DFT results

| Crystal | Symmetry | System | Functional | Mean Bader charge per atom for 2 Si atoms lying 3.4 Å from the defect center [e] | Bader charge on a single Si atom at 4.8 Å from the defect centre [e] | Bader charge on a single C atom at 4.8 Å from the defect centre [e] |
|---|---|---|---|---|---|---|
| 4H-SiC | P63mc | B on C's site next to interstitial F, 4H polytype, charge +2, on the C site with 4 Si at 1.89 Å | DFT (r2SCAN) | 2.75 | 2.72 | -2.73 |